crystal; symmetry; system; theory; remark; total mass-weighted distortion ΔQ (+1/0) [amu^½ Å]; maximum atomic displacement between charge states +1 and 0 [angstrom]
magnesium oxide (MgO); Fm3̄m, cubic; Oᵢ defect, spin magnetic moments of 1 and 0 μB in charge states +1 and 0, respectively; HISS; -; 1.91; 0.24
hafnium oxide (HfO₂); Pca2₁, orthorhombic; Oᵢ defect, spin magnetic moments of 1 and 0 μB in charge states +1 and 0, respectively; HSE; one charge is never the lowest (negative U); 3.14; 0.22